PBEsol predicts that tetragonal MgCaSb (I4/mmm) has a lowest optical phonon at the zone centre (negative if imaginary) of 72.39 cm⁻¹.

PET-OMat-S (machine-learned potential) predicts that rhombohedral SrNaSCl (R3m) (remark: without LO-TO splitting) has a highest zone-center phonon of 217 cm⁻¹.

DD-r2SCANH+SOC gives orthorhombic TiAg2K2Se4 (C222) a theoretical smallest direct gap of 2.930 eV.

r2SCAN predicts that tetragonal SnPbSe2 (P4/mmm) (under biaxial strain of +1.6% in the (001) plane) (remark: without LO-TO splitting) has a highest zone-center phonon of 91 cm⁻¹.

MS0 predicts that rhombohedral NiCo3AgNb (R3m) (under biaxial strain of +0.75% in the (0001) plane) has a theoretical band gap of 0.00 eV.

r2SCAN gives tetragonal PtPbO4 (I41md) (fixed SnPtO4 cell) a theoretical band gap of 1.06 eV.

PBEsol predicts that monoclinic Ta2YLaO8 (P2) (under biaxial strain of +1.2% in the (001) plane) (remark: without LO-TO splitting) has a highest zone-center phonon of 779 cm⁻¹.

BLYP predicts that monoclinic Ta4CN3 (P2/m) has a density of states within about 0.2 eV of the Fermi level of 0.328 states/eV per atom.